DFT results

| crystal | case | theory | ⟨d⟩ of the stretching bonds [Å] | longitudinal Cartesian force constant between the bonded atoms [eV/Å²] | length of the H···O hydrogen bond [Å] |
|---|---|---|---|---|---|
| alpha-cristobalite SiO2 (101) surface carrying 4.9 × 10¹⁴ single silanols/cm² | band of the O-H stretch of weakly hydrogen-bonded OH bonded to Si (the higher in wavenumber of 2 such; one mode per cell) at the reacting site before the step O-Hf(C5H5)2Cl* + H2O → O-Hf(C5H5)2(OH)* + HCl (earlier: HfCp2Cl2 binds at O-H and loses Cl as HCl), supercell cross-section 1.6 nm² | r²SCAN+rVV10 | 0.966 | 48.1 | 2.38 |